Simulation summary

KMgAlAs2 (space group P21/c, monoclinic); HSE; volume: 25 Å3/atom
La2ZnO4 (space group Pnma, orthorhombic); r²SCAN; volume: 17 Å3/atom